Simulation summary

## NbWS4, sheet, +4% biaxial strain in its plane
DFT-PBE results
work function Φ: 6.0 eV

## Mo1 Re1 S4, two-dimensional structure
DFT-PBE results
work function Φ: 4.5 eV

## Hf1 Se6 Ti2, two-dimensional structure, uniaxial strain of +1.2% in the sheet plane, transverse to the shortest primitive vector
TPSS results
work function Φ: 5.2 eV

## Nb2 Se3 Te1, two-dimensional structure, under an in-plane biaxial strain of +3%
DFT-PBE results
remark: doubtful
work function Φ: 5.5 eV

## Cr1 I6 V1, two-dimensional structure
DFT-HSE06 results
remark: doubtful: the run may have ended in a false, metastable or unconverged electronic or spin state
work function Φ: 5.9 eV

## Mo1 Te4 V1, two-dimensional structure
DFT-r2SCAN results
work function Φ: 5.0 eV

## Mo1 Se4 Sn1, two-dimensional structure
DFT (LDA) results
work function Φ: 5.3 eV

## Se2 Ta1, two-dimensional structure
vdW-DF2 results
work function Φ: 5.7 eV

## Hf1 S2 Se2 Sn1, two-dimensional structure
DFT-r2SCAN results
work function Φ: 6.1 eV

## Nb1 S2 Se2 Ta1, two-dimensional structure, +2% uniaxial strain along the shortest lattice vector
DFT-PBE results
work function Φ: 5.0 eV

## Nb1 Te4 W1, two-dimensional structure, under an in-plane biaxial strain of -1%
DFT-r2SCAN results
work function Φ: 4.9 eV

## Mo1 Te4 W1, two-dimensional structure
PW91 results
work function Φ: 4.4 eV

## Cl2 Co1, two-dimensional structure
DFT-PBEsol results
work function Φ: 5.9 eV

## VSSe, sheet, on the lattice of MoSSe
DFT-PBE results
remark: doubtful
work function Φ: 5.7 eV

## S2 Ta1, two-dimensional structure
DFT-r2SCAN results
work function Φ: 6.1 eV

## W2MoReSeS7, sheet
DFT-PBEsol results
remark: doubtful
work function Φ: 3.9 eV